otherwise hydrogen-passivated Si0.25Ge0.75(001)-2×1 surface, band of the antisymmetric Si-H stretch of SiH3 bonded to Si (4 modes per cell) at the reacting site after the step Si2H6(g) → SiH3* + SiH3* (at the two atoms of one dimer (bare Si and bare Si)), slab model with a cell area of 2.5 nm² / r2SCAN+rVV10 (remark: not checked against measurements; this method's intensities are noisy on Si and Ge, and weak ones by twofold or more; the product may have lower forms) / infrared band strength per cell for out-of-plane polarisation 21 km/mol
flake-C10 adsorbed on Rh(111), flake-C10: two fused rings of six bare carbon atoms / rev-vdW-DF2 (remark: this method missed its lab check) / E_form using CH4 gas and H2 gas as references 17.31 eV
pseudomorphic Ru on Ti(0001) / RPBE (remark: the same calculation in r2SCAN+rVV10 missed its lab check on wetting; the slab's magnetism may be an artefact) / formation energy per atom of monolayer 3 relative to the unstrained bulk metal 0.19 eV
gaseous MoCp2Me2, name: bis(cyclopentadienyl)dimethylmolybdenum / ωB97X-D3(BJ) / minimum center–ligand bond length r(Mo–C) 2.224 Å / max. central atom-ligand distance d(Mo-C) 2.349 Å / angle subtended at Mo by two C atoms 76 deg / carbon–molybdenum–cyclopentadienyl angle 105 deg / Cp–Mo–Cp bond angle 141 deg
the gas-phase dissociation GeH2(NMe3) → GeH(NMe3) + H / ωB97M-V//ωB97X-D3(BJ) (remark: not checked against measurements) / D_0 3.03 eV
a-InGaZnO (In:Ga:Zn = 1:4:1), In atom (neighbours O at 2.08, 2.21, 2.25, 2.27 and 2.30 Å; nearest metal Ga at 2.76 Å; 2.13 Å from the defect) with the most spin in its sphere at an O vacancy (charge +1; the missing O was bonded to 1 In, 2 Ga and 1 Zn; nearest metals In at 2.1 Å, Ga at 2.4 Å, Zn at 2.6 Å, Ga at 2.8 Å and Zn at 3.2 Å) / HSE06 on r2SCAN geometries (remark: a learned potential made the glass; this form is never the stable one in HSE06) / s-like net spin within the atom's PAW radius 0.139 electrons / atomic p spin population (PAW sphere) 0.081 electrons / d spin density integrated over the atom's PAW sphere 0.010 electrons
ZnO, O-site vacancy next to a Cu-for-Zn substitution, charge +1, atom: Zn with 3 O at 1.89 to 1.90 Å, 2.4 Å from the defect / PBEsol ΔSCF on r2SCAN geometries (remark: such values missed their lab check, which had only other elements) / Zn 2p core-level shift relative to the perfect crystal 1.18 eV
gaseous BH(NHMe)2, name: bis(methylamino)borane / CCSD(T)//ωB97X-D3(BJ) / vertical IP 8.55 eV
bare TiSi2 (C54) (001), reaction HfCl4 → HfCl3* + Cl* at a full inhibitor layer of ethanol (bound by EtOH → C2H5O* + H*; 5.1 per nm²), 1.57 nm² supercell, gas pressure 10 Pa / transition-state theory on r2SCAN+rVV10 (remark: not checked against measurements; from a constrained structure, not a true saddle; other bonds change too; the inhibitors move aside, over an unknown barrier; the product can fall back, so it assumes a further step that takes 1 s; the slab has a lower form; the top may be a constrained point on the way into the layer; with estimated vibrations) / log10 of the site-normalised net rate (s⁻¹) at 150 °C, parallel reactions not considered -14.6 / log10 of the site-normalised net rate (s⁻¹) at 250 °C, parallel reactions not considered -14.5 / log10 of the site-normalised net rate (s⁻¹) at 350 °C, parallel reactions not considered -14.3
4H-SiC, Be-for-C substitution, C_k site, net magnetic moment 3 μB when the charge is +1 and 2 μB when it is 0 / DFT-HSE06 (remark: one charge is never the lowest (negative U); the same atoms are lower as another defect; the spin is unsure; such barriers missed their lab check, and real ones can be far lower) / Marcus barrier height for electron trapping at the defect with charge +1 1.34 eV / classical hole-capture energy barrier from the crossing of the configuration-coordinate curves, initial charge 0 0.28 eV / Marcus barrier height for hole trapping at the defect with charge 0 0.24 eV
W(110) (clean surface), reaction Mo(PhEt)2 → C16H19Mo* + H* (by C-H scission; Mo(PhEt)2 = bis(ethylbenzene)molybdenum) at a full inhibitor layer of 3-hexyne (bound by hexyne → C6H9* + ½ H2; 3.4 per nm²), less one molecule per cell,, 1.48 nm² supercell, gas pressure 10 Pa / transition-state theory on optB88-vdW//r2SCAN+rVV10 (remark: not checked against measurements; a structure isn't fully relaxed; assumes that the H is carried off; with estimated vibrations) / log10 of the site-normalised net rate (s⁻¹) at 150 °C, parallel reactions not considered 3.2 / log10 of the site-normalised net rate (s⁻¹) at 250 °C, parallel reactions not considered 2.2 / log10 of the site-normalised net rate (s⁻¹) at 350 °C, parallel reactions not considered 1.4
WC (P-6m2) / RPBE on rescaled r2SCAN geometries (remark: not checked against measurements) / bulk ballistic conductance per unit area along [10-10] at 300 K 0.275 ×10¹⁵ S/m²
initially bare diamond(100), with symmetric dimers (2×1), after adsorbing 23.7 H per nm², removal of one surface atom as CH4(g), 1.01 nm² cell / RPBE//r2SCAN+rVV10 (remark: not checked against measurements; a rebuilt layer, which a real surface needn't reach; an upper bound; r2SCAN+rVV10's magnetism here may be an artefact) / energy required for removal at the least strongly held site found, any ligands being taken from the surface 2.24 eV
gas-phase reaction [GaMe2(vinyl)]2 → 2 GaMe2(vinyl) / CCSD(T)//PBE0-D3(BJ) (remark: not checked against measurements) / dissociation enthalpy ΔH at 298 K 68.8 kJ/mol
the reaction Al(N(CH3)2)I* → AlI* + N(CH3)2* on Al-terminated Al3Ti(110) / harmonic transition-state theory on optB88-vdW//rev-vdW-DF2 (remark: the same calculation in rev-vdW-DF2 missed its lab check on barriers) / log₁₀ of the forward rate constant kf (s⁻¹) at 200 °C 3.1 / log₁₀ of the forward rate constant kf (s⁻¹) at 300 °C 4.9 / log₁₀ of the forward rate constant kf (s⁻¹) at 400 °C 6.2 / base-10 logarithm of the per-site reverse rate constant in s⁻¹ at 300 °C and unit coverages 8.8
perovskite BaTiO3 with 2 Y substituting for Ti and 1 O vacancy per 8 formula units, lowest-energy config. found, stress = 0, SG P1, pseudocubic a ≤ b ≤ c, single domain, 0 K, const. strain / DFT (LDA) (remark: the same calculation in r2SCAN+rVV10 missed its lab check) / isotropic average of the static dielectric tensor 28.7 / static dielectric constant along a 28.7 / static κ along the b axis 28.5 / static relative permittivity along the c axis 28.8
third transition state in the aqueous cleavage of the Si-H bond of Si(GeH3)2(OH)-H (a cluster model of SiGe) by OH⁻, 3 further explicit waters, etchant at 1 mol/L, associative path; at this point: H transfer / B3LYP-D4/C-PCM / Si–H_LG distance (LG: leaving group) 3.392 Å / magnitude of the unstable-mode frequency 1020 cm⁻¹
wurtzite Al0.67Sc0.33N with Ti on 4.17% of the cation sites and C on 4.17% of the anion sites, stress-free, one quasi-random Al30Sc16Ti2C2N46 cell, single domain / DFT-r2SCAN (remark: the same calculation in r2SCAN+rVV10 missed its lab check) / d33 23.4 pm/V / d31 -8.2 pm/V / d15 -1.9 pm/V / effective d33,f of a film clamped by its substrate, along c 12.78 pm/V
ZnSe, Si-for-Se substitution, dopant-favourable growth limit, (Δμ_Si, Δμ_Se) = (0, -1.7) eV with respect to the elements / r2SCAN with HSE06 band edges (remark: an unsure finite-size correction; not checked against measurements) / E_f(q = +4, EF = E_VBM) 1.37 eV
gas-phase reaction Li(acnac) → Li + acnac, acnac: 4-methylamino-3-penten-2-onato / a collision-limit estimate on ωB97M-V//PBE0-D3(BJ) (remark: not checked against measurements) / log10 of the upper-bound first-order rate constant (s⁻¹) in the high-pressure limit at 200 °C -30.9 / log10 of the upper-bound first-order rate constant (s⁻¹) in the high-pressure limit at 300 °C -22.5 / log10 of the upper-bound first-order rate constant (s⁻¹) in the high-pressure limit at 400 °C -16.7
clean TiN(100), reaction [C5H7O2]* + Ru(dmbd)(CO)3 → [C5H7O2]Ru(dmbd)(CO)2* + CO (Ru(dmbd)(CO)3 = tricarbonyl(2,3-dimethylbutadiene)ruthenium) at a full inhibitor layer of acetylacetone (enol) (bound by Hacac → C5H7O2* + ½ H2; 3.4 per nm²), less one molecule per cell,, 1.78 nm² periodic slab model / optB88-vdW//r2SCAN+rVV10 (remark: not checked against measurements; from a constrained structure, not a true saddle; its electronic state is in doubt) / activation energy from the adsorbed state 2.77 eV
gaseous AsF2Cl⁻, doublet, anion of: chlorodifluoroarsine / ωB97X-D3(BJ) / highest Hirshfeld-partitioned spin population at a single F center 0.07 / Hirshfeld spin population on the Cl atom 0.05
NiAl (Pm-3m), randomly distributed Al vacancies, 6.1 defects per 100 lattice sites, i.e. 12% of the Al sublattice / LDA on PBEsol geometries / g(EF), electronic density of states per atom at the Fermi level 0.48 states/(eV atom)
gaseous IrHF, name: fluorohydridoiridium / binary-encounter-Bethe (BEB) theory on Hartree-Fock orbitals with an ωB97M-V threshold (remark: not checked against measurements; Hartree-Fock's electronic state may differ from DFT's; a ground state's spin is unsure) / maximum of the total ionization cross section σ_ion(E) for electron collisions 7.52 Å² / position of the maximum in the electron ionisation cross-section 84 eV
Rh adatom on free-standing 1L 1H-MoTe2 with one V_Mo point defect, activated state for permeation through the membrane / r2SCAN+rVV10 / distance from the sheet's mid-plane 1.94 Å / QB(Rh) -0.21 e / μ_Rh (Hirshfeld) 0.37 Bohr magnetons / total spin moment M_tot 1 Bohr magnetons / minimum Rh–Te separation 2.43 Å / distortion energy of the sheet 1.08 eV
Ag, substitutional vanadium dopant / DFT-r2SCAN (remark: the same calculation in PBEsol missed its lab check) / relaxation volume ΔV_rel -0.8 Å³ / biaxial strain coefficient of the formation energy, (111) plane, tensile strain positive 6 meV/% / formation energy change per unit tensile strain under [100] uniaxial stress 1 meV/%
La4C5Cl2 (C2/m), structure optimized with r2SCAN, axes chosen so that a > c > b / LAK / ⟨vF⟩ 4.62 ×10⁵ m/s
α-cristobalite SiO2 (101) with silanol number αOH = 4.9 nm⁻² (single silanols), P atom (in F4P; bonded to 4 F, and to O of the surface) of reacted PF5 (split into F4HOP (with OH from the slab, with no bond to the surface) and F (on Si)), adsorbed at a surface density of 0.61 × 10¹⁴ per cm² / r2SCAN on r2SCAN+rVV10 geometries (remark: other products may be lower) / ground-state partial charge on P from Bader analysis 3.86 e / net Bader charge of the core-ionized phosphorus atom, core-hole charge included 3.71 e / screening electrons gained by the adsorbate with the core hole (Bader count, which overstates charge transfer) 0.36
gas-phase dissociative electron attachment e⁻ + AuMe(CO) → Au(CO) + CH3⁻ / B2GP-PLYP-D3(BJ)//ωB97X-D3(BJ) (remark: not checked against measurements) / 0 K thermochemical threshold energy 3.54 eV
the reaction C2H5* → CH3* + CH2* on Si-terminated IrSi(011) (axes b < a < c) / r2SCAN+rVV10//rev-vdW-DF2 (remark: not checked against measurements) / reaction energy with each species adsorbed separately -0.09 eV
B3 AlP, O interstitial, defect charge -2, concentration 1e20 cm⁻³, carrier-phonon scattering not included / r2SCAN + T-matrix and Boltzmann transport (remark: this method missed its lab check on dopants that give free carriers; the defect's scattering is probably a little low) / average inverse phonon lifetime due to defects at 1 THz 0.22 ns⁻¹ / average inverse phonon lifetime due to defects at 1.5 THz 1.2 ns⁻¹ / average inverse phonon lifetime due to defects at 2 THz 4.3 ns⁻¹ / average inverse phonon lifetime due to defects at 3 THz 36 ns⁻¹ / average inverse phonon lifetime due to defects at 4 THz 130 ns⁻¹ / average inverse phonon lifetime due to defects at 6 THz 120 ns⁻¹
H at an O vacancy site in amorphous Ga Zn oxide with Ga and Zn in the atomic ratio 5:1, charge: -1, H–Ga bonds: 1.63 Å and 1.81 Å, nearest O to H: 2.31 Å / DFT-r2SCAN (remark: a learned potential made the glass; this method's wavenumbers just missed their lab check) / highest H vibrational frequency in the harmonic approximation 1634 cm⁻¹ / Bader charge of the hydrogen atom -0.45 e